Calculated properties

CO2 (Fm-3m) was studied in WC (remark: doubtful: it includes the strain energy of another functional's geometry), where its energy relative to the Cc structure equals 3105 meV/atom.